DFT results

r2SCAN gives intermetallic HfCoGa [P-62m] a density of states at the Fermi energy including spin-orbit interaction of 0.56 per eV per atom.
r2SCAN predicts that GaSc4TeSe2 [P2/m] has a density of states at the Fermi energy including spin-orbit interaction of 0.43 per eV per atom.